Computed values

| crystal | case | theory | remark | result |
|---|---|---|---|---|
| neutral Ni atom interacting with a neutral Ba atom in vacuum | lowest electronic state found | scalar-relativistic r2SCAN | - | highest occupied orbital energy (0.7 Å apart) -2.22 eV; highest occupied orbital energy (0.8 Å apart) -2.62 eV; highest occupied orbital energy (0.9 Å apart) -2.99 eV; highest occupied orbital energy (1 Å apart) -3.22 eV; highest occupied orbital energy (1.1 Å apart) -3.23 eV; highest occupied orbital energy (1.2 Å apart) -3.19 eV |
| α-cristobalite SiO2(101) with single silanols (one OH per surface Si) at 4.9 per nm² | reaction O-AlCl2* + NH3 → O-AlCl(NH2)* + HCl (co-reactant's ligand exchange; following O-H* + AlCl3 → O-AlCl2* + HCl; the grafted Al is bonded to one O and one OH of the surface), 1.63 nm² cell | RPBE//r2SCAN+rVV10 | r2SCAN+rVV10 missed its lab check on barriers; a higher saddle may lie on the way; no saddle was found | activation barrier (from the adsorbed state) 1.23 eV |
| gas-phase dissociation SbMe2(NCO)⁻ → SbMe2 + NCO⁻ | - | ωB97M-V//ωB97X-D3(BJ) | not checked against measurements | dissociation energy at 0 K 0.55 eV |
| SiCl4 adsorbed on β-Si3N4(0001) with 6.0 OH and 6.0 NH per nm² | coverage 0.67 per nm², intact | RPA@PBEsol//r2SCAN+rVV10 | not checked against measurements; the surface is metastable, as it has a lower form | adsorption energy (negative if bound) -0.30 eV |